Calculated properties

1. O interstitial in 1:3:2 (In:Ga:Zn) amorphous In-Ga-Zn oxide, at a site where it rests at charge 0 as a peroxide ion, with O bonded to Zn at 1.98 Å, Zn at 2.07 Å, and O bonded to Ga at 1.85 Å, Ga at 2.13 Å: DFT-HSE06 (remark: a learned potential made the glass; not checked against measurements, and a related check on crystals missed; one site in one model; includes a lasting rearrangement of the glass) transition level above valence band (0/-2) 1.80 eV
2. aqueous [YF(OH)(H2O)6]⁺, dodecahedral, singlet: ωB97M-V/SMD//B3LYP-D4 with 12 explicit outer waters total intrinsic atomic orbital charge on the outer waters 0.23 e
3. Ag (space group Fm-3m), free-standing 0.55 nm diameter [110] nanowire, 4 atoms per repeat, 300 K, current along the wire: DFT-r2SCAN (remark: not checked against measurements) ballistic conductance 3.00 G₀, ballistic conductance per cross-sectional area 0.976 ×10¹⁵ S/m², ratio to the bulk's ballistic conductance per area 1.08, ratio to the bulk's conductivity (at the same constant relaxation time) 1.05
4. the gas-phase dissociative ionization e⁻ + CF3CHFCF3 → i-C3F7 + H⁺ + 2 e⁻, parent molecule: 1,1,1,2,3,3,3-heptafluoropropane: PBE0-D3(BJ)//ωB97X-D3(BJ) thermochemical threshold energy at 0 K 17.77 eV
5. β-Si3N4, substitutional Tc impurity at the Si site (Tc_Si), ground-state configuration in each charge state: DFT-r2SCAN (remark: the supercell may bias an open shell's anisotropy; not checked against measurements) lowest principal value of the elastic dipole (positive if it expands the crystal) (charge 0) 6.1 eV, middle principal value of the elastic dipole (positive if it expands the crystal) (charge 0) 14.1 eV, highest principal value of the elastic dipole (positive if it expands the crystal) (charge 0) 17.2 eV
6. the reaction Al(CH3CH(CH2)CH3)3F* → Al(CH3CH(CH2)CH3)3* + F* on Al-terminated RuAl(100): harmonic transition-state theory on rev-vdW-DF2 (remark: this method missed its lab check on barriers; only an estimate, as no saddle converged) log10 of the forward rate constant in s⁻¹ (200 °C) -5.0, log10 of the forward rate constant in s⁻¹ (300 °C) -1.6, log10 of the forward rate constant in s⁻¹ (400 °C) 0.7, log10 of the backward rate constant in s⁻¹ (300 °C, per site at unit coverages) 3.3
7. monoclinic Ga2O3, substitutional Pt impurity at the Ga site (Pt_Ga), Ga site in a shell of 6 O, mean radius 2.00 Å, charge states 0 and -1 with net moments of 1 μB and 0 μB respectively: r2SCAN + one-dimensional multiphonon theory with HSE06 coupling (remark: one charge would lose its carrier to a band; such values missed their lab check badly, and real capture can be far faster) direct multiphonon capture cross-section at 300 K (electron capture at charge 0) 1.4e-23 cm²
8. two-atom system of uncharged Co and In in free space, lowest-energy electronic solution found, vs. two non-interacting atoms: scalar-relativistic ωB97M-V (remark: not checked against measurements) interaction energy (1.3 Å apart) 41.22 eV, interaction energy (1.4 Å apart) 26.70 eV, interaction energy (1.5 Å apart) 17.37 eV, interaction energy (1.6 Å apart) 10.93 eV, interaction energy (1.8 Å apart) 4.058 eV, interaction energy (2 Å apart) 0.803 eV
9. Si substituting for Cu at the coincidence interface of Al-terminated θ-CuAl2(001) with O-terminated α-quartz SiO2(0001), substituting for Cu 2.1 Å from the interface plane, one solute atom per 1.08 nm², matched at 3:5 surface cells, rotated by 15°, SiO2 strained by 3.5% and -0.4%: DFT-r2SCAN (remark: not checked against measurements; an idealized interface, with no sites tried inside the SiO2; the partner has distorted) segregation energy from a substitutional site in bulk CuAl2 (negative if bound) -0.18 eV
10. gas-phase dissociative ionization e⁻ + InCl2(NHtBu) → InCl2 + NHtBu⁺ (rearranged) + 2 e⁻: ωB97M-V//ωB97X-D3(BJ) (remark: not checked against measurements) thermochemical threshold energy at 0 K 7.66 eV
11. rhombohedral BaTiO3 (space group No. 160), substitutional Cr impurity at the Ba site (Cr_Ba): DD-RSH-CAM distance from the Cr atom to its nearest neighbour, O (charge +3) 1.50 Å, displacement of the Cr atom from the lattice site (charge +3) 1.24 Å, distance from the Cr atom to its nearest neighbour, O (charge +1) 1.84 Å, displacement of the Cr atom from the lattice site (charge +1) 1.03 Å, distance from the Cr atom to its nearest neighbour, O (charge 0) 2.03 Å, displacement of the Cr atom from the lattice site (charge 0) 1.23 Å
12. non-crystalline In2O3, O atom (bonded to 4 In; 3.95 Å from the defect) at an O vacancy holding one H (charge +1; as H on metal; the missing O was bonded to 4 In; nearest metals In at 2.0 Å, In at 2.5 Å, In at 2.6 Å, In at 3.0 Å and In at 3.7 Å): DFT-r2SCAN (remark: not checked against measurements; a learned potential made the glass; without the cell's charged background, about 0.2 eV higher per unit of positive charge; with the core hole its sign may differ) initial-state O 1s binding-energy shift (relative to its element's mean in the defect-free film) 1.17 eV, initial-state O 1s binding-energy shift (relative to the same atom without the defect) 0.29 eV
13. CCO* dissociation to C2* + O* on O/Mo(110) with an initial coverage of 10.7 O atoms/nm², lateral cell area: 1.12 nm²: r2SCAN+rVV10//rev-vdW-DF2 (remark: not checked against measurements; the layer rearranges into a higher form than its reference, and a lower one may exist; the layer has a lower arrangement that the search missed) reaction energy (each species adsorbed separately) -0.17 eV
14. an antiparallel bilayer of SnS2 sliding from AbC AcB to AbC BaC stacking, at -4% biaxial strain, sites lettered from the bottom, anions in capitals: DFT (LDA) (remark: not checked against measurements) lattice constant (fixed at the lone layer's with this strain) 3.474 Å, change in the electrostatic potential step (vacuum above minus below) -8.6 mV, switchable 2D polarization (half the magnitude of the change in the vertical dipole per area) 0.038 pC/m, sliding barrier 16.04 meV per unit cell, sliding barrier per area 1.535 meV/Å², peak interlayer shear stress 392 MPa
15. Si0.5Ge0.5(100)(2×1) with one F per dimer atom, etch step (*Si)2(*SiF)GeF + HF(g) → (*Si)2GeF2 + *SiHF (HF breaking the Ge-Si dimer bond), starting geometry around one Ge atom: Ge-F bond of 1.74 Å, Ge-Si bonds of 2.40, 2.41 and 2.46 Å, in a cell of 1.22 nm²: transition-state theory on RPBE//r2SCAN+rVV10 (remark: r2SCAN+rVV10 missed its lab check on barriers; one random arrangement of the alloy) log10 of the rate of crossing the barrier in s⁻¹ (from the gas at 1 Torr, per free site, 25 °C) -21.1, log10 of the rate of crossing the barrier in s⁻¹ (from the gas at 1 Torr, per free site, 250 °C) -10.7, log10 of the rate of crossing the barrier in s⁻¹ (from the gas at 1 Torr, per free site, 600 °C) -5.1
16. O interstitial in 4:1:1 (In:Ga:Zn) amorphous In-Ga-Zn oxide, at a site where it rests at charge 0 as a peroxide ion, with O bonded to In at 2.12 Å, In at 2.29 Å, and O bonded to Ga at 2.07 Å, In at 2.17 Å, In at 2.49 Å, Fermi level at the conduction band minimum, against ½O2: DD-PBE0 (remark: a learned potential made the glass; not checked against measurements, and a related check on crystals missed; one site in one model; includes a lasting rearrangement of the glass) formation energy (charge -2) -1.60 eV